Calculated properties

BEEF-vdW gives I incorporated on the Se sublattice in B3 BeSe (sublattice concentration 1/27) a calculated maximum bandgap in the neighbourhood of the Fermi energy of 2.881 eV and a calculated electronic gap between occupied and empty levels of 0.000 eV. In the lab, undoped BeSe (F-43m) shows a band gap of 4.2 eV.
r²SCAN gives a neutral C interstitial in ordered Hf$_{0.2}$Zr$_{0.8}$C (space group I4/mmm) (supercell of 50 atoms) (remark: doubtful) a density of electronic states g(E) within roughly 0.4 eV on either side of the Fermi level of 0.151 states/eV per atom.
GGA-PBEsol predicts that Zr6PdSe2 (space group P-62m) has a volume per atom of 19.5 A^3/atom.
r²SCAN gives Se incorporated on the O sublattice in Cs$_{3}$PtO$_{4}$ (space group I4/mmm) (sublattice concentration 1/16) a substitutional energy of 1.62 eV.
r²SCAN+rVV10 gives Fe incorporated on the vanadium sublattice in L12 VCo$_{3}$ (sublattice concentration 1/8) (remark: doubtful: the cells may be in different spin or electronic states, so their differences needn't come from the stated change) a substitutional energy of -0.87 eV.
optPBE-vdW predicts that Hf incorporated on the Nb sublattice (14-fold site) in Nb$_{3}$GaC (space group Cmcm) (sublattice concentration 1/18) has a density of electronic states g(E) within roughly 0.4 eV on either side of the Fermi level of 0.468 states/eV per atom.
r²SCAN gives Si incorporated on the C sublattice in Nb$_{4}$AlSnC$_{2}$ (space group P$\bar{6}$m2) (sublattice concentration 1/8) a density of electronic states g(E) within roughly 0.4 eV on either side of the Fermi level of 0.465 states/eV per atom.
PBEsol+D3(BJ)+U predicts that MgHgZnS$_{3}$(100) surface (space group Imm2) (7.9 Å thick film) has an electron affinity (EA) of 4.28 eV.
AM05 predicts that Ca$_{2}$ScPd$_{4}$Ge$_{3}$ (space group P$\bar{4}$m2) has a density of electronic states g(E) within roughly 0.4 eV on either side of the Fermi level of 0.583 states/eV per atom.
r²SCAN predicts that Ir incorporated on the Al sublattice (next to 9 Al and 3 Mn) in γ2-Mn$_{5}$Al$_{8}$ (sublattice concentration 1/16) (remark: doubtful: the cells may be in different spin or electronic states, so their differences needn't come from the stated change) has a density of electronic states g(E) within roughly 0.4 eV on either side of the Fermi level of 0.421 states/eV per atom, a spin polarisation in the vicinity of the Fermi level of -11.17 %, a M$_{tot}$ per cell of 14 μB and a maximum local spin moment of 3.531 μB.
rMS-RPBEl gives Hg$_{2}$ZnS$_{3}$(100) surface (space group Cmc2$_{1}$) (12.1 Å thick film) a valence band maximum below the vacuum level of 5.66 eV.
GGA-PBEsol gives S substituting for N (site 1 of 2) in Zr4AlN3 (space group P63/mmc) (1 in 18) a substitutional energy of 2.12 eV.
PET-MAD-S 1.6 (machine-learned potential) predicts that BeGeN$_{2}$(100) surface (space group Pna2$_{1}$) (5.1 Å thick film) has a surface energy of 1.79 J/m2.
PET-OMat-S (machine-learned potential) gives BaCa$_{2}$Al (space group P2$_{1}$/m) a volume per atom of 39.5 A^3/atom.
HSE06 predicts that Ta$_{4}$Co$_{5}$(100) surface (space group I4/mmm) (8.0 Å thick film) has a work function φ of 3.75 eV.
r²SCAN gives BaVRuO$_{6}$(11$\bar{2}$0) surface (space group P312) (7.7 Å thick film) (remark: not the ground state) a magnetic moment of 0.11 μ_B/atom.
GAM gives a neutral Ge interstitial in NbGeAs (space group P4/nmm) (supercell of 24 atoms) a density of electronic states g(E) within roughly 0.4 eV on either side of the Fermi level of 0.389 states/eV per atom.
SevenNet-l3i5 (machine-learned potential) predicts that NbPd$_{8}$ (space group I4/mmm) has a minimum optical phonon frequency ω$_{min}$ at the Γ point (imaginary modes negative) of 102.3 1/cm.
r²SCAN predicts that Bi incorporated on the Sn sublattice in SrMgAlSn$_{2}$ (space group I$\bar{4}$m2) (sublattice concentration 1/10) has an a of 4.525 Å, a cell length c of 13.41 Å, a ⟨d$_{NN}$⟩ (dopant site, 5-fold coordination) of 3.021 Å and a relative change in volume per atom of 1.316 %.
r²SCAN gives a neutral missing Se atom (site 1 of 4) in ordered PtS$_{0.5}$SeTe$_{0.5}$ (space group Pm) (supercell of 24 atoms) a density of electronic states g(E) within roughly 0.4 eV on either side of the Fermi level of 0.296 states/eV per atom.
rSCAN predicts that Mg2ScCu (space group P4mm) has a formation energy of -0.12 eV atom⁻¹.
r²SCAN gives Ba$_{2}$OsH$_{6}$ (space group Fm$\bar{3}$m) a volume per atom of 14.5 A^3/atom.
SG4 predicts that neutral antisite Ti on the Mo sublattice in TiMoAlN (space group P$\bar{3}$m1) (supercell of 32 atoms) has a density of electronic states g(E) within roughly 0.4 eV on either side of the Fermi level of 0.534 states/eV per atom.
r²SCAN gives the neutral Fe interstitial in SiO$_{2}$ (space group P1) (supercell of 48 atoms) a M$_{tot}$ per cell of 4 μB and a maximum local spin moment of 3.329 μB.
GGA-PBEsol predicts that FeCo$_{2}$Pt(110) surface (space group P4mm) (7.4 Å thick film) has a work function φ of 4.99 eV.
r²SCAN predicts that a neutral Ca vacancy (site 2 of 4) in Ca6RhPt (space group Amm2) (24-atom cell) has a density of electronic states g(E) within roughly 0.4 eV on either side of the Fermi level of 0.553 states/eV per atom.
GGA-PBEsol predicts that Fe substituting for In in Ti3InN (space group Pm-3m) (1 in 8) (remark: doubtful: the moment doesn't fit the electron count, so bands are partly filled on this k-mesh) has a M$_{tot}$ per cell of 2.879 μB and a maximum local spin moment of 2.006 μB.
r²SCAN gives InSn$_{2}$Te$_{3}$(11$\bar{2}$0) surface (space group P$\bar{3}$m1) (6.6 Å thick film) a ⟨d$_{NN}$⟩ of 3.042 Å, a distance between the top and bottom atomic planes of the slab of 4.686 Å and a shortest interatomic distance of 2.973 Å.
TASK predicts that KRhSe$_{2}$(10$\bar{1}$0) surface (space group P$\bar{3}$m1) (16.5 Å thick film) has an electron affinity (EA) of 1.85 eV.
HSE06 gives Sc$_{3}$NiZn$_{2}$ (space group P2/m) a calculated bandgap of 0.00 eV.
DD-r²SCANH gives Sr substituting for Ba (6-fold site) in Ba2Ca2PBiO (space group I4mm) (1 in 10) a calculated maximum bandgap in the neighbourhood of the Fermi energy of 1.294 eV and a calculated electronic gap between occupied and empty levels of 1.294 eV.
EAM (force field) predicts that Ta$_{3}$W$_{2}$Mo (space group P2/m) (remark: without LO-TO splitting) has an ω$_{max}$(Γ) of 234 1/cm.